DFT results

Formula  Case  Theory  Remark  ¹⁷O quadrupolar coupling constant C_Q [MHz]
reduced-density amorphous InGaZnO4 (ρ = 5.53 g cm⁻³)  O atom (bonded to 3 In and 1 Zn at 1.98 to 2.27 Å), non-defective cell, melt-quench realization 5  HSE06 on r²SCAN geometries  such values missed their lab check; a learned potential made the glass; the sign means little, as η is near 1  2.21